Computed values

formula	system	functional	remark	Et − Ev (0/-1), a-InGa3Zn2O8 [eV]
V_O + N near the interface of a-Al2O3 on a-InGa3Zn2O8	d_int = 0.4 Å (in a-Al2O3, from interface #2)	TASK	one site in one model; a metastable level in HSE06; the same calculation in HSE06 missed its lab check	0.91